Computed values

trigonal ordered In0.75Ga0.25Se0.5S0.5 [No. 156] by r²SCAN+rVV10 => wavenumber of the lowest-lying optical phonon at the Brillouin zone centre (negative if imaginary) 17.87 1/cm
cubic HfPtSi [No. 216] by LDA => wavenumber of the lowest-lying optical phonon at the Brillouin zone centre (negative if imaginary) 187.7 1/cm
Cs2BaSi4 [Ima2] by PET-OMat-S (machine-learned potential) => wavenumber of the lowest-lying optical phonon at the Brillouin zone centre (negative if imaginary) -33.91 1/cm
orthorhombic ordered Ga0.75Al0.25P [No. 38], (001) biaxial strain, ε = -0.75% by PBEsol => wavenumber of the lowest-lying optical phonon at the Brillouin zone centre (negative if imaginary) 72.30 1/cm, direction-averaged optical dielectric constant 10.00, direction-averaged n(0) 3.163
Co5CuSn6 [P-3m1] by PET-OMat-S (machine-learned potential) => wavenumber of the lowest-lying optical phonon at the Brillouin zone centre (negative if imaginary) 56.09 1/cm
hexagonal TiNbAlC [No. 187], +3% axial strain along [0001] at fixed cross-section by PBEsol => wavenumber of the lowest-lying optical phonon at the Brillouin zone centre (negative if imaginary) 82.32 1/cm
orthorhombic ordered Si0.5Ge0.5 [No. 44] by Tersoff (force field) => wavenumber of the lowest-lying optical phonon at the Brillouin zone centre (negative if imaginary) 154.1 1/cm
hexagonal ordered W0.5Mo0.5Te2 [No. 187], (0001) biaxial strain, ε = +1% by optB88-vdW => wavenumber of the lowest-lying optical phonon at the Brillouin zone centre (negative if imaginary) 19.64 1/cm
anatase (titanium dioxide), (100) biaxial strain, ε = -3% by PBEsol => wavenumber of the lowest-lying optical phonon at the Brillouin zone centre (negative if imaginary) 61.71 1/cm
tetragonal tungsten digermanide [No. 139], under 4.5 GPa pressure by PBEsol => wavenumber of the lowest-lying optical phonon at the Brillouin zone centre (negative if imaginary) 179.2 1/cm
orthorhombic AgCuN [No. 64] by PET-OMAD-S (machine-learned potential) (remark: doubtful: it relaxed to a cell whose proportions differ from the given one's by over 8%) => wavenumber of the lowest-lying optical phonon at the Brillouin zone centre (negative if imaginary) 48.48 1/cm
HfPtSe4 [P-3m1] by PBE+D3(BJ) => wavenumber of the lowest-lying optical phonon at the Brillouin zone centre (negative if imaginary) 29.05 1/cm
tetragonal tantalum arsenide [No. 109], (001) biaxial strain, ε = +1% by PBEsol => wavenumber of the lowest-lying optical phonon at the Brillouin zone centre (negative if imaginary) 120.1 1/cm
tetragonal ordered Sn0.125Si0.375Ge0.5 [No. 115], uniaxially strained by +0.8% along [001] by GFN1-xTB (tight binding) => wavenumber of the lowest-lying optical phonon at the Brillouin zone centre (negative if imaginary) 41.41 1/cm
wurtzite gallium arsenide [No. 186] by PW91 => wavenumber of the lowest-lying optical phonon at the Brillouin zone centre (negative if imaginary) 56.39 1/cm
molybdenum disulfide, 2D form, +2% uniaxial strain along the shortest lattice vector, other dimensions fixed by PBE => wavenumber of the lowest-lying optical phonon at the Brillouin zone centre (negative if imaginary) 272.0 1/cm